DFT results

PET-MAD (a learned potential, unrelaxed) predicts that the Sb_Si defect coordinated to 2 Ge and 2 Si at site 2 in plane 4 of Si0.5Ge0.5/a-Ti0.50(Si,Ge)0.50 junction sample 13 has a segregation energy relative to the bulk of -0.297 eV.
HSE06 + SOC gives a-Ti0.50Si0.50/Si interface model 22 with B_Si in plane 3 (site 2, 4 Si in the first shell) a segregation energy relative to the bulk of -0.634 eV and a change in electron Schottky barrier height of 0.646 eV.